Simulation summary

r2SCAN+rVV10 predicts that the coherent interface of W(001) with TiN(001) (surface cell ratio 1:1, misorientation 0°, ε1 = 5.9% and ε2 = 5.9% in TiN) (remark: not checked against measurements; an idealized interface; the partner is strained, as a thick film wouldn't be; a lower structure may exist) has a work of cleaving inside the W, leaving its interfacial layer attached of 9.09 J/m2.